With DFT (r2SCAN), we obtain for YPd4 (space group P4/m) a volume of 16.7 Å3/atom.

With DFT (r2SCAN), we obtain for the (113) surface plane of NiIr3Si2 (space group P-4m2) (spin polarisation off) a WF of 5.10 eV.

With DFT (r2SCAN), we obtain for Cu2MnSe4 (space group P-3m1) a total magnetic moment per atom of 0.53 Bohr magnetons per atom.

Calculations on GeSiO4 (space group P3121) (wavelength: 193, thickness: 2000, diameter: 80, bias: 5, gap: HSE06, bands: semilocal) with a photodiode's simulation (drift-diffusion, with HSE06's gap and AMSET on r²SCAN's bands) yield a QE at 193 nm of 0.00 % and a bandwidth × quantum efficiency of 0.00 GHz.

Calculations on Cr4SiS8 (space group F-43m) with hybrid DFT (HSE06) yield a computed minimum direct energy gap of 1.82 eV.

Calculations on HgAs2O6 (space group P-31m) with DFT (r2SCAN) yield a mass density of 7.16 g/cm3, a decomposition energy ΔE_d (compound minus competing phases) of -55 meV atom⁻¹ and an E_coh per atom of 3.72 eV per atom.

Calculations on CuAu-ordered In0.5Al0.5As with DFT (r2SCAN) yield a κ_L along a at 300 K (BTE, r2SCAN) of 27.92 W m-1 K-1, a b-axis κ_l at T = 300 K obtained by solving the BTE with the r²SCAN functional of 27.92 W m-1 K-1, a κ_ph ∥ c (300 K, BTE, r2SCAN) of 20.48 W m-1 K-1, a phonon mean-free-path at a normalised accumulated thermal conductivity of 0.5 at 300 K (Peierls–Boltzmann equation, r²SCAN) of 209.9 nm, a κ_L (avg., isotopically pure, 300 K, r2SCAN-BTE) of 25.50 W m-1 K-1 and a four-phonon (4ph) share of scattering among the phonons responsible for heat transport at 300 K from the Peierls–Boltzmann equation in r2SCAN of 13.6 %.

With DFT (r2SCAN), we obtain for BiSbO4 (space group P-1) a computed band gap of 2.62 eV.